## ZrNiCdAl [P-6m2], on the lattice of ZrNiAuAl
BLYP results
density of states within about 0.2 eV of the Fermi level: 0.471 states/eV per atom